First-principles data

## Ru2NiAl (space group Fm-3m), -0.5% biaxial strain in the (001) plane
DFT (PBEsol) results
mean density of states in a window of roughly ±0.2 eV centred on E_F: 1.130 states/eV per atom
mean carrier speed at the Fermi energy: 2.778 10⁵ m/s
E_strained − E_unstrained: 0.446 meV/atom
average in-plane normal stress (+ tensile, − compressive): -1.069 GPa